Simulation summary

Within hybrid DFT (HSE06), indium on the hafnium site (In_{Hf}) in monoclinic hafnium(IV) oxide (space group P2_1/c, monoclinic) (charge 0, spin 1/2, about C1 symmetry, nucleus: O with 3 Hf at 2.16 to 2.25 Å and 1 In at 2.22 Å, 2.62 Å from the atom with the most spin) (remark: a lower, rearranged state exists) is found to have a smallest-magnitude principal value of the ¹⁷O hyperfine tensor of 2.42 MHz, an intermediate-magnitude principal value of the ¹⁷O hyperfine tensor of 2.80 MHz, a ¹⁷O HFC principal value Aii (greatest in magnitude) of -8.98 MHz and a core spin-polarisation contribution to A_iso(¹⁷O) of 3.12 MHz.
Within hybrid DFT (HSE06), Ga on Si's site next to P on Si's site in alpha-quartz SiO2 (space group P3221) (charge -1, spin 1/2, about C1 symmetry, nucleus: O with 1 P at 1.60 Å and 1 Si at 1.61 Å, 1.6 Å from the atom with the most spin) (remark: this charge is never the stable one) is found to have a smallest-magnitude principal value of the ¹⁷O hyperfine tensor of -22.5 MHz, an intermediate-magnitude principal value of the ¹⁷O hyperfine tensor of -22.8 MHz, a ¹⁷O HFC principal value Aii (greatest in magnitude) of -35.0 MHz and a core spin-polarisation contribution to A_iso(¹⁷O) of 2.47 MHz.